{"compound": "Cu2HgGeSe2Te2", "space_group": "Fmm2, orthorhombic", "system": "(110) face, 14.9 Å film", "method": "HSE", "remark": "doubtful: it includes the strain energy of another functional's geometry", "surface energy per unit area [J/m^2]": 0.45}
{"compound": "NpO2", "space_group": "Fm-3m", "system": "(311) surface, 8.0 Å film", "method": "GGA-PBEsol", "mean nearest-neighbour distance [Å]": 2.152, "film thickness t from the outermost nuclear positions [Å]": 7.010, "smallest interatomic separation [Å]": 1.963}